Simulation summary

PBE gives Hf3Co3GeSi2 in P-62m a volume of 14.7 Å³ per atom.